DFT results

## CuSnO2 in #8
DFT-LDA results
V/N: 13.7 Å3/atom

## HfSe2O6 in P21/c
GGA-PBE results
V/N: 16.9 Å3/atom